Task: estimate the r2SCAN+U result for K₄U₃MoO₁₂ (I4/mmm).
Answer: mean Bader charge on potassium atoms 0.85 e, mean Bader charge on uranium atoms 2.94 e, mean Bader charge on molybdenum atoms 2.04 e and mean Bader charge on oxygen atoms -1.19 e